{"compound": "Pt₂NiIn", "space_group": "P4/mmm, no. 123", "method": "PBEsol", "bulk modulus [GPa]": 210}
{"compound": "Ba₂Cu₃S₅", "space_group": "Cmmm, no. 65", "method": "MACE-MPA-0 (machine-learned potential)", "bulk modulus [GPa]": 49}
{"compound": "Zn₄SSe₂Te", "space_group": "P4̄m2, no. 115", "method": "r²SCAN", "bulk modulus [GPa]": 63}
{"compound": "Y₃Zn₂Ga", "space_group": "P4/mmm, no. 123", "method": "PET-OMat-S (machine-learned potential)", "bulk modulus [GPa]": 58}
{"compound": "SrAgIn₂", "space_group": "R3m, no. 160", "method": "PBEsol", "bulk modulus [GPa]": 42}
{"compound": "HfLu₂Au", "space_group": "P4/mmm, no. 123", "method": "PET-OMat-S (machine-learned potential)", "bulk modulus [GPa]": 78}
{"compound": "TaNbAl", "space_group": "I4mm, no. 107", "method": "PET-OMat-S (machine-learned potential)", "bulk modulus [GPa]": 156}
{"compound": "ZrWS₄", "space_group": "P6̄m2, no. 187", "method": "GFN1-xTB (tight binding)", "remark": "doubtful: it relaxed to a cell whose proportions differ from the given one's by over 8%", "bulk modulus [GPa]": 57}
{"compound": "Ni₄InSb", "space_group": "C2/m, no. 12", "method": "PBEsol", "bulk modulus [GPa]": 160}
{"compound": "Ag₃SeF₂", "space_group": "Immm, no. 71", "method": "SevenNet-0 (machine-learned potential)", "remark": "doubtful: it relaxed to a cell whose proportions differ from the given one's by over 8%", "bulk modulus [GPa]": 51}
{"compound": "Ba₆Se₃TeS₂", "space_group": "C2/m, no. 12", "method": "PBEsol", "bulk modulus [GPa]": 40}
{"compound": "SrHfAu2", "space_group": "P4/mmm", "method": "SevenNet-l3i5 (machine-learned potential)", "bulk modulus [GPa]": 84}
{"compound": "Ga₄AlBP₆", "space_group": "P3m1, no. 156", "method": "GFN1-xTB (tight binding)", "bulk modulus [GPa]": 78}
{"compound": "LuSc₂S₄", "space_group": "C2/m, no. 12", "method": "SevenNet-l3i5 (machine-learned potential)", "bulk modulus [GPa]": 58}
{"compound": "AgInSnTe₂Se₂", "space_group": "P1, no. 1", "method": "PBEsol", "bulk modulus [GPa]": 28}
{"compound": "Ga7P2As2Sb3", "space_group": "I-4m2", "method": "PBEsol", "bulk modulus [GPa]": 63}